Simulation summary

isolated Sn adatom on Re(0001) at an A step (square microfacet)
functional: r2SCAN+rVV10
distance to the nearest Re atom (at the step's foot): 2.85 Å
Bader charge (at the step's foot): 0.14 e
magnitude of its Hirshfeld spin moment (at the step's foot): 0.00 μB